Li2SiS3 in Cmc2_1, no. 36 by r2SCAN+rVV10 -> ρ_calc 1.98 g/cm³, signed distance to the hull of all other phases (positive above) -14 meV atom⁻¹, E_coh 4.09 eV per atom; vs lab value: density = 1.97 g/cm³ (equilibrium orthorhombic, calculated from lattice parameters)
V2P2O7 in C2/m, no. 12 by r2SCAN+rVV10 -> formation energy per atom -2.44 eV per atom
Cs2MnSe2 in Ibam by DFT-HSE06 -> calculated smallest direct band-gap energy Eg,dir 3.43 eV
BaLa2Se4 in I-42d, no. 122 by DFT-r2SCAN -> formation energy per atom -2.36 eV per atom
KBaYCl6 in P-6, no. 174 by r2SCANh -> formation energy per atom -2.66 eV per atom
Co3F8 in P2, no. 3, transition: Néel by r2SCAN+U fit to orders, Monte Carlo -> antiferromagnetic ordering temperature T_N by total-energy mapping 88 K
SrNi2O2 in I4_1/amd, no. 141 by DFT-r2SCAN -> ρ_calc 5.49 g/cm³, signed distance to the hull of all other phases (positive above) 247 meV atom⁻¹, E_coh 4.78 eV per atom, electronic DOS g(EF) 0.25 per eV per atom
Ti2O3 (titanium sesquioxide) in I2_13, no. 199 by r2SCAN+U+rVV10 -> ρ_calc 4.36 g/cm³; vs lab value: Ti2O3 (corundum, R-3c): density = 4.49 g/cm³